Computed values

1. RbGaMo2O8 in P-3: r2SCAN density 3.95 g/cm³, energy above competing phases -10 meV/atom, cohesive energy 5.30 eV/atom
2. Sn₄Zn₂Mn₆Mg in Amm2: r2SCAN density 6.75 g/cm³, cohesive energy 2.88 eV/atom, states at Fermi level 0.576 per eV per atom